Computed values

When MnNiP (Pnma) is calculated with r2SCAN, the elastic stiffness constant C11 is 232 GPa, the elastic stiffness constant C12 is 70.7 GPa, the elastic stiffness constant C13 is 87.7 GPa, the elastic stiffness constant C22 is 211 GPa, the elastic stiffness constant C23 is 104 GPa and the elastic stiffness constant C33 is 292 GPa.
We ran r2SCAN on LaGaAl2 (Ama2) and found that its elastic stiffness constant C44 is 26.2 GPa, its elastic stiffness constant C55 is 67.4 GPa and its elastic stiffness constant C66 is 57.9 GPa.
We ran r2SCAN on Ba2SnO2Se2 (I4/mmm) and found that its elastic stiffness constant C11 is 120 GPa, its elastic stiffness constant C12 is 68.9 GPa, its elastic stiffness constant C13 is 18.6 GPa, its elastic stiffness constant C33 is 76.2 GPa, its elastic stiffness constant C44 is 15.5 GPa and its elastic stiffness constant C66 is 82.5 GPa.
When Tb3Rh3Ga8 (Immm) is calculated with r2SCAN, the elastic stiffness constant C44 is 51.3 GPa, the elastic stiffness constant C55 is 77.4 GPa and the elastic stiffness constant C66 is 57.9 GPa.